Computed values

Compound, Space group, System, Functional, Remark, Surface energy [J/m2], lab value
Cu3 Ni1, R-3m, "(11-20)-oriented surface, 6.2 Å slab", MACE-MPA-0 (machine-learned potential), -, 1.77, -
Hf1 Li2 N2, P-3m1, "(10-11)-oriented surface, 7.5 Å slab", PW91, -, 2.04, -
K2PtCl6-type rubidium hexachlorotitanate, -, "(111)-oriented surface, 5.9 Å slab", PET-OMAD-S (machine-learned potential), -, 0.06, -
Rb4PdPtC4, C2/m, "(010) surface, 5.3 Å film", r²SCAN, doubtful: it includes the strain energy of another functional's geometry, 0.28, -
Cu5 Ni2, C2/m, "(100)-oriented surface, 11.9 Å slab", MACE-MPA-0 (machine-learned potential), -, 1.82, -
silver monoxide (AgO), P42/mmc, "(101)-oriented surface, 11.1 Å slab", PBEsol, -, 0.55, -
Mg2ZnO3, P-3m1, "(10-10) surface, 7.8 Å film", PET-OMAD-S+D3(BJ) (machine-learned potential), -, 3.23, -
Al2 As5 B3, C2, "(100)-oriented surface, 4.1 Å slab", PBE, -, 0.99, -
C1 Cr2 N1 Nb2, P4mm, "(110)-oriented surface, 6.4 Å slab", PBEsol, doubtful, 2.20, -
Au1 Pt1 Sn2, P-3m1, "(11-20)-oriented surface, 4.3 Å slab", PBE, -, 0.53, -
Cr1 Ru2 Zr1, P4/mmm, "(110)-oriented surface, 6.7 Å slab", PET-OMat-S (machine-learned potential), -, 1.83, -
Nb2VCN2, I4/mmm, "(001) surface, 13.4 Å film", PET-OMat-S (machine-learned potential), -, 0.26, -
scandium(III) oxide (Sc2O3), R-3c, "(0001)-oriented surface, 7.2 Å slab", r²SCAN, -, 1.38, -
titania-II, -, "(010)-oriented surface, 11.2 Å slab", Buckingham (force field), -, 1.84, "TiO2 (rutile, P42/mnm): mean surface energy = 2.2 J/m² (calorimetry)"
CuPt-ordered In2PAs, R3m, "(11-20) surface, 8.5 Å film", PBEsol, -, 0.59, -
beta-SnF2, P212121, "(001) surface, 8.2 Å film", PBEsol, -, 0.08, -
Bi1 Ca2 P1 Sr1, P4/mmm, "(110)-oriented surface, 9.2 Å slab", PBE, -, 0.39, -
C1 Ge3 Si3 Sn1, Cm, "(010)-oriented surface, 7.7 Å slab", PBE, doubtful: it includes the strain energy of another functional's geometry, 1.07, -
La2 Ni1 S4, I4/mmm, "(100)-oriented surface, 11.7 Å slab", MACE-MPA-0 (machine-learned potential), -, 0.38, -
Co2 Fe1 Pt3, C2/m, "(010)-oriented surface, 3.8 Å slab", PBE, -, 2.06, -
Ba1 S2 Sn1, P21/c, "(010)-oriented surface, 6.0 Å slab", PBE+D3, -, 0.36, -
hafnium titanate (HfTiO4), P21/m, "(010)-oriented surface, 7.7 Å slab", PBEsol+U, doubtful: it includes the strain energy of another functional's geometry, 0.60, -
vacancy-ordered double perovskite cesium hexaiodotellurate, -, "(111)-oriented surface, 13.4 Å slab", PBEsol, -, 0.06, -
NiSn, Pnma, "(100) surface, 8.8 Å film", LDA, doubtful: it includes the strain energy of another functional's geometry, 1.48, -